Simulation summary

Calculations on an In-on-Sr antisite in Sr3In2P4 [Pnnm, No. 58] (Wyckoff site 2a, x = 0, y = 0, z = 0) with HSE06 (remark: further charges may be stable) yield a (+1/0) level relative to the valence band maximum of 0.96 eV, a (+1/0) level's depth below the conduction band minimum of 0.37 eV, a (0/-1) level relative to the valence band maximum of 1.13 eV and a (0/-1) level's depth below the conduction band minimum of 0.20 eV. With HSE06, we obtain for a La atom occupying a Ca lattice site in calcium scandate (CaSc2O4) [Cmcm, No. 63] (remark: further charges may be stable) a (+1/0) level relative to the valence band maximum of 4.46 eV and a (+1/0) level's depth below the conduction band minimum of 0.03 eV. Calculations on a C atom occupying a N lattice site in Zn2GaO2N [Cmc2_1, No. 36] with HSE06 yield a (+1/0) level relative to the valence band maximum of 0.65 eV, a (+1/0) level's depth below the conduction band minimum of 1.99 eV, a (0/-1) level relative to the valence band maximum of 1.76 eV and a (0/-1) level's depth below the conduction band minimum of 0.87 eV. Calculations on a B vacancy in aragonite-type praseodymium borate with r2SCAN with HSE06 band edges (remark: 4f levels left out) yield a (+2/+1) level relative to the valence band maximum of 0.78 eV, a (+2/+1) level's depth below the conduction band minimum of 5.56 eV, a (+1/-1) level relative to the valence band maximum of 2.28 eV, a (+1/-1) level's depth below the conduction band minimum of 4.06 eV, a (-1/-2) level relative to the valence band maximum of 2.78 eV and a (-1/-2) level's depth below the conduction band minimum of 3.57 eV.